Calculated properties

The (010) surface of NaPSe3 [C2/m] (11.5 Å film) was studied in r²SCAN, where its ionisation energy equals 4.67 eV.
A two-dimensional structure of Sr2TeBr2 [R-3m, #166] (3-layer slab) was studied in HSEsol+SOC, where its ionisation energy equals 6.16 eV.
YAg8 [I4/mmm, #139] was studied in SCAN+rVV10, where its D(E) averaged from about 0.2 eV below to about 0.2 eV above E_F equals 0.382 states/eV per atom.
Zr2ZnSi [Amm2, #38] was studied in HSE06 (remark: doubtful: it includes the strain energy of another functional's geometry), where its formation energy from the elements equals -0.67 eV/atom.
Within rMS-RPBEl, the (010) surface of RaN2 [C2/c] (8.9 Å film) is found to have an E_vac − E_F of 1.25 eV.
An indium-for-silicon substitution in A15 trimolybdenum silicide (substituted fraction x = 1/8) was studied in r²SCAN, where its ΔE_sub equals 2.00 eV.
A titanium-for-scandium substitution (12-fold site) in Sc5Pd4Si6 [C2/m, #12] (substituted fraction x = 1/10) was studied in HSE06, where its ΔE_sub equals 0.69 eV.
Within PBEsol, the (001) surface of TiAl [I41/amd] (10.9 Å film) is found to have an E_vac − E_F of 4.21 eV.
A neutral oxygen interstitial in K3CrO8 [I-42m, #121] (24-atom cell, chemical potentials of the pure elements) was studied in SCAN (remark: doubtful: it includes the strain energy of another functional's geometry), where its formation energy equals 1.23 eV.
Co2Hf3Ge4 [C2/m, #12] was studied in PBEsol, where its D(E) averaged from about 0.4 eV below to about 0.4 eV above E_F equals 0.572 states/eV per atom.
A two-dimensional structure of MoReS4 was studied in HSE06 (remark: doubtful), where its calculated largest spacing between adjacent energy levels near the Fermi level equals 1.012 eV.
A neutral niobium antisite on the zinc site in NbRh2Zn [I4/mmm, #139] (cell size N_atoms = 32) was studied in PBEsol, where its D(E) averaged from about 0.4 eV below to about 0.4 eV above E_F equals 0.464 states/eV per atom.
Within r²SCAN, Ge substituting for Ta (site 2 of 2) in Bi4Ta2O11 [P-1] (1 in 4) is found to have a net spin magnetisation per cell of 1 μ_B and a maximum spin magnetic moment on a single atom of 0.198 μ_B.
Within r²SCAN, the (001) surface of rock-salt ScAs [Fm-3m] (13.5 Å film) is found to have a surface energy σ of 0.74 J/m².
the WAlO4 (010) surface [Cmmm, #65] (13.3 Å thick) was studied in optB86b-vdW (remark: doubtful: it includes the strain energy of another functional's geometry), where its surface energy σ equals 1.10 J/m².
Within HSE06, the Pt3Te8 (0001) surface [R-3, #148] (3.6 Å thick) is found to have an ionisation energy of 4.11 eV.
Within MACE-MPA-0+D3(BJ) (machine-learned potential), a (001)-oriented surface of ZrS2 (zirconium disulfide) [Fd-3m, #227] (7.7 Å thick) is found to have a surface energy σ of 0.65 J/m².
Experiment gives YNbO4 (C2/c) an optical gap of 4.3 eV (luminescence excitation spectrum). Within HSE06, fergusonite yttrium niobate [C2/c, #15] is found to have a calculated bandgap energy of 5.19 eV.
Within rev-vdW-DF2, the Pt2Cu13 (001) surface [P-1, #2] (10.9 Å thick) is found to have a calculated bandgap energy of 0.00 eV.
the Ca2MgO3 (11-20) surface [P-3m1, #164] (4.9 Å thick) was studied in MACE-MPA-0 (machine-learned potential), where its surface energy σ equals 1.54 J/m².
La2InGe [Amm2, #38] was studied in r²SCAN+SOC, where its D(E) averaged from about 0.2 eV below to about 0.2 eV above E_F equals 0.939 states/eV per atom and its average electron speed at the Fermi level equals 2.374 10⁵ m/s.
Within r²SCAN+rVV10, a two-dimensional structure of AuSb2S2 [P2_1/m, #11] (2-layer slab) (remark: doubtful: the k-mesh, or the interpolation on it, may be too coarse) is found to have a D(E) averaged from about 0.2 eV below to about 0.2 eV above E_F of 0.199 states/eV per atom.
The (11-20) surface of CuS2 [R-3m] (12.7 Å film) was studied in PBEsol, where its E_vac − E_F equals 5.08 eV.
Within PBEsol, BaCaAu2In2 [C2/m, #12] is found to have a D(E) averaged from about 0.4 eV below to about 0.4 eV above E_F of 0.652 states/eV per atom.